Formula, Space group, Case, Method, Remark, Result
CaCoCrWSe6, P3m1, -, DFT-r2SCAN, -, calculated energy gap 0.2 eV
MgMnO2, R-3m, "double counting: following, bands: pbesol, kelvin: 600", "PBEsol+DMFT at 600 K, paramagnetic", -, DMFT band gap in the paramagnetic phase 4.3 eV; largest dynamically screened local magnetic moment along a single axis in the paramagnetic phase (DMFT) 4.85 μ_B; highest DMFT-calculated instantaneous local moment along the quantization axis 4.86 μ_B
tetragonal NaNi3O6, "I4_1/amd, tetragonal", -, r²SCAN+U+rVV10, -, ΔH_f -0.9 eV atom⁻¹
hexagonal Mn4Al9, "P6_3/mmc, hexagonal", -, DFT-r2SCAN, the magnetic order is undecided, maximum on-site magnetic moment 2.76 μ_B; volume magnetization μ_0M 0.00 T; abs(P(E_F)) 0.00 %; ferromagnetic stabilization energy relative to the lowest competing magnetic order -19.4 meV per magnetic atom
orthorhombic LaMo3N5, "Cmcm, orthorhombic", -, DFT-r2SCAN, -, volume per atom 11 Å³/atom
triclinic CrSn3P4, "P-1, triclinic", -, r²SCAN+rVV10, -, ΔH_f -0.1 eV atom⁻¹
rhombohedral HfTi4Mn2, "R-3m, rhombohedral", -, DFT-r2SCAN, -, ΔH_f 0.0 eV atom⁻¹
Co3Ni24Ge5, Pm-3m, -, DFT-r2SCAN, -, ΔH_f -0.1 eV atom⁻¹